{"compound": "Ti on Si's site with added H near the interface of nitrided SiO2 on the polar faces of 4H-SiC", "system": "3.1 Å into the 4H-SiC from interface 1, the Si face, (0001), of 4H-SiC against nitrided SiO2", "method": "HSE06", "remark": "one site in one model; its depth differs with its charge; not checked against measurements", "transition level above valence band of 4H-SiC (+1/-1) [eV]": 1.46, "transition level above valence band of 4H-SiC (-1/-2) [eV]": 3.03}